Simulation summary

rock-salt lithium hydride, on the r2SCAN structure by G0W0@r2SCAN -> calculated Eg^dir 5.46 eV